Calculated properties

* C10H10CuN6O6 (space group #2): r²SCAN+rVV10 electron mass (at 2° from [01−1]) 15 m_e